amorphous Si3N4 with 4.3 NH2 and 4.3 NH per 100 Å² of surface, reaction N-H* + MoO2(acac)2 → N-MoO2(acac)* + Hacac (MoO2(acac)2 = bis(acetylacetonato)dioxomolybdenum) at a full inhibitor layer of acetylacetone (enol) (bound by Hacac + NH2* → C5H7O2* + NH3; 3.4 per nm²), less one molecule per cell,, 1.16 nm² surface unit cell
functional: rev-vdW-DF2//r2SCAN+rVV10
remark: not checked against measurements; its edge-sharing tetrahedra may be unusually reactive; one patch of a glass that a learned potential made; the slab has a lower form
E_TS − E(separated reactants): 1.21 eV
change in transition-state energy due to the inhibitor (inhibited − uninhibited, most favorable site on each): 1.54 eV
energy change of reaction from isolated reactants to adsorbed products: 0.26 eV
reaction energy including product desorption, relative to the separated reactants: 0.43 eV

hydrogenated amorphous silicon carbonitride (a-SiCN:H, 21 at.% H, Si46N32C26H28 cell), one Kr atom
functional: r2SCAN+rVV10
remark: not checked against measurements; the glass is a bond-switching model; in some cells counted from a lower form of the glass
solution energy E_sol at the lowest-energy site (gas-phase reference, negative = bound, median over 5 simulation cells): -0.27 eV
zero-point-corrected solution energy at the lowest-energy site (gas-phase reference, negative when bound, median over 5 cells): -0.26 eV

amorphous SiO2 with 4.1×10¹⁴ OH/cm², MoO2Cl2 adsorbed on a full inhibitor layer of acetic acid (bound by AcOH + OH* → C2H3O2* + H2O; 3.4 per nm²), 1.45 nm² surface unit cell
functional: transition-state theory on ωB97M-V//r2SCAN+rVV10
remark: not checked against measurements; one patch of a glass that a learned potential made; the slab has a lower form; with estimated vibrations
molecular desorption activation energy from the local Arrhenius slope at 400 °C: 0.79 eV
log10 of the rate constant for non-dissociative desorption in s⁻¹ at 250 °C: 10.2
log10 of the rate constant for non-dissociative desorption in s⁻¹ at 400 °C: 11.9
log10 of the rate constant for non-dissociative desorption in s⁻¹ at 550 °C: 13.0

SiH3 adsorbed on Si-terminated C54-TiSi2(111)
functional: rev-vdW-DF2
d_min(Si_ads-Si_surf): 2.30 Å
nearest surface Ti distance from adsorbate Si: 2.87 Å
nearest surface Ti distance from adsorbate H: 1.99 Å
longest intra-adsorbate Si-H bond length: 1.56 Å

gaseous SF2⁻, doublet, anion of: sulfur difluoride
functional: ωB97X-D3(BJ)
ZPE correction: 0.063 eV

reaction Ru(cymene)(chd)* → Ru(cyclo[CH2CHCHCHCHCH])(cymene)* + H* on Ru(0001) precovered with 10.1 H per nm², 1.59 nm² cell, chd: 1,3-cyclohexadiene, cymene: p-cymene
functional: RPBE//rev-vdW-DF2
remark: the search may have missed a lower arrangement of the layer; any barrier to entering the layer is left out
E_a,app (from the gas-phase reactant): 1.51 eV

Y-substituted wurtzite Al0.75Sc0.25N (16.7% cation-site substitution), (0001)-oriented film at +3% biaxial strain, single Al28Sc12Y8N48 special quasirandom structure
functional: r2SCAN+rVV10
remark: not checked against measurements
clamped static relative permittivity perpendicular to the c axis: 10.94
static k value along c at fixed strain: 17.16

planar-constrained hexagonal h-ZnO with 4.17% of the cations replaced by Li and 4.17% by In, stress-free, Zn44Li2In2O48 SQS supercell, one configuration
functional: PBEsol
remark: not checked against measurements
total energy difference with respect to the wurtzite phase: 102.4 meV per formula unit

C3H4N2 in aqueous solution, singlet, protonated at ring N; ligand, in any protonation state: imidazole
functional: ωB97M-V/SMD//B3LYP-D4 with 12 explicit outer waters
average combined charge of the outer solvating waters in the intrinsic atomic orbital scheme: -0.07 e

a free-standing (001) film of 4 cation layers cut from monoclinic (P21/c) ZrO2, with 2 × (O replaced by 2 F) on each face per 27 Å² cell
functional: r2SCAN+rVV10
remark: not checked against measurements; the k-mesh can miss a band edge
average bulk-based EA of the two surfaces: 5.21 eV

initially clean Cu(111) after adsorption of 1.5 Br atoms per nm², surface unit cell of 0.66 nm²
functional: r2SCAN+rVV10
no. of broken back bonds (whole cell): 0.0

rhombohedral lead zirconate titanate 50/50 (R3m, No. 160), Cr(Zr) center
functional: r2SCAN
μ_Cr in the PAW sphere at defect charge state q = -1: 2.59 Bohr magnetons